Calculated properties

Crystal & Case & Functional & Remark & Result \\
\hline
reaction Ir(MeCp)(cod)* → Ir(cyclo[C(CH2)CHCHCHCH])(cod)* + H* on Ir(211) precovered with 7.7 CO per nm² & 1.82 nm² cell, cod: 1,5-cyclooctadiene & harmonic transition-state theory on RPBE//rev-vdW-DF2 & any barrier to entering the layer is left out; may be too fast, as any rise to the separated fragments isn't counted & log10 of the reactive sticking probability at 300 °C, assuming no blocking by the layer -24.2 \\
the reaction Si2H6* → SiH3SiH2* + H* on Si-terminated TaSi2(10-12) precovered with 7.9 CH3O per nm² & 1.53 nm² cell & harmonic transition-state theory on optB88-vdW//rev-vdW-DF2 & the same calculation in rev-vdW-DF2 missed its lab check on clean surfaces' barriers; the layer has a lower arrangement that the search missed; the surface itself rearranges; counts from the reactant's rearranged layer; the top may be too high, as its layer is in a higher form than the reactant's; the search may have missed a lower arrangement of the layer; may include a further rebuilding of the surface; the barrier may be far too high, as the top wasn't joined to the reactant; any barrier to entering the layer is left out; no saddle, as the path falls straight to the products & log10 of the reactive sticking probability at 300 °C, assuming no blocking by the layer -8.5 \\
HCHO* → HCO* + H* on Ru(0001) precovered with 1.3 dmpd nm⁻² & 1.59 nm² cell, dmpd: 2,4-dimethylpentadienyl & harmonic transition-state theory on RPBE//rev-vdW-DF2 & any barrier to entering the layer is left out & log10 of the reactive sticking probability at 300 °C, assuming no blocking by the layer -0.5 \\
Rh(CH2CHCH2)(CO)2* → Rh(CH2CCH2)(CO)2* + H* step on a RhSi(011) surface (MnP type, b < a < c) terminated by Si and precovered with 12.6 Si atoms per nm² & simulation cell of 1.58 nm² in the surface plane & harmonic transition-state theory on r²SCAN+rVV10//rev-vdW-DF2 & the same calculation in rev-vdW-DF2 missed its lab check on clean surfaces' barriers; the barrier may be too high, as the path starts above the reactants' lowest state; the search may have missed a lower arrangement of the layer; may be too fast, as any rise to the separated fragments isn't counted & log10 γ at 300 °C, γ = reaction probability per gas-surface collision -2.7 \\
the reaction SiH4* → SiH3* + H* on Mo(321) precovered with 10.8 F per nm² & 1.11 nm² cell & harmonic transition-state theory on r²SCAN+rVV10//rev-vdW-DF2 & the same calculation in rev-vdW-DF2 missed its lab check on clean surfaces' barriers; the saddle has no imaginary mode on a rigid slab; the layer rearranges into a higher form than its reference, and a lower one may exist & log10 of the reactive sticking probability at 300 °C, assuming no blocking by the layer 0.0 \\
reaction Ru(C6H6)(chd)* → Ru(C6H6)* + chd* on Al-terminated RuAl(100) precovered with 1.2 chd per nm² & 1.61 nm² cell, chd: 1,3-cyclohexadiene & harmonic transition-state theory on RPBE//rev-vdW-DF2 & no saddle, and the path may rise further; may be too fast, as any rise to the separated fragments isn't counted & log10 of the reactive sticking probability at 300 °C, assuming no blocking by the layer -42.2 \\
the reaction Rh(EtCp)(CO)2* → Rh(cyclo[C(CHCH3)CHCHCHCH])(CO)2* + H* on Rh(111) precovered with 7.6 CO per nm² & 1.57 nm² cell & harmonic transition-state theory on r²SCAN+rVV10//rev-vdW-DF2 & the same calculation in rev-vdW-DF2 missed its lab check on clean surfaces' barriers; any barrier to entering the layer is left out; the slab's lower magnetic state isn't used; may be too fast, as any rise to the separated fragments isn't counted & log10 of the reactive sticking probability at 300 °C, assuming no blocking by the layer 0.0 \\
reaction Sc(acac)3* → Sc(acac)2* + acac* on Al/Sc-terminated Al3Sc(111) precovered with 3.4 C2H5 per nm² & 2.03 nm² cell, acac: acetylacetonate & harmonic transition-state theory on rev-vdW-DF2 & this method missed its lab check on clean surfaces' barriers; DFT didn't follow the whole path; may be too fast, as any rise to the separated fragments isn't counted & log10 of the reactive sticking probability at 300 °C, assuming no blocking by the layer -4.7 \\
reaction Ni(CO)4* → Ni(CO)3* + CO* on Ni-terminated δ-Ni2Si(100) (axes b < a < c) precovered with 3.8 CO per nm² & simulation cell of 1.05 nm² in the surface plane & harmonic transition-state theory on r²SCAN+rVV10//rev-vdW-DF2 & the same calculation in rev-vdW-DF2 missed its lab check on clean surfaces' barriers; the layer rearranges into a higher form than its reference, and a lower one may exist; only an estimate, as no saddle converged; may be too fast, as any rise to the separated fragments isn't counted & log10 of the reactive sticking probability at 300 °C, assuming no blocking by the layer 0.0 \\
reaction MoH2Cp2* → MoH2(cyclo[CCHCHCHCH])(Cp)* + H* on Si-terminated tetragonal MoSi2(112) precovered with 4.8 I per nm² & simulation cell of 1.65 nm² in the surface plane & harmonic transition-state theory on r²SCAN+rVV10//rev-vdW-DF2 & the same calculation in rev-vdW-DF2 missed its lab check on clean surfaces' barriers; the surface itself rearranges; the layer rearranges into a higher form than its reference, and a lower one may exist; any barrier to entering the layer is left out; may be too fast, as any rise to the separated fragments isn't counted & log10 of the reactive sticking probability at 300 °C, assuming no blocking by the layer -3.7 \\
AlH(CH3)2* → Al(CH3)2* + H* on Al/Ni-terminated NiAl(110) with 3.0 EtCp/nm² preadsorbed & simulation cell of 1.64 nm² in the surface plane & harmonic transition-state theory on rev-vdW-DF2 & this method missed its lab check on clean surfaces' barriers; the layer rearranges into a higher form than its reference, and a lower one may exist; any barrier to entering the layer is left out & log10 of the reactive sticking probability at 300 °C, assuming no blocking by the layer 0.0 \\
MoO2Cl2* scission to MoO2Cl* + Cl* on Si-terminated Mo3Si (110) precovered by 7.4 Cl nm⁻² & simulation cell of 1.35 nm² in the surface plane & harmonic transition-state theory on RPBE//rev-vdW-DF2 & the barrier may be too high, as the path starts above the reactants' lowest state; the layer rearranges into a higher form than its reference, and a lower one may exist; the saddle is mainly another motion than the bond's breaking; may be too fast, as any rise to the separated fragments isn't counted & log10 of the reactive sticking probability at 300 °C, assuming no blocking by the layer -35.5 \\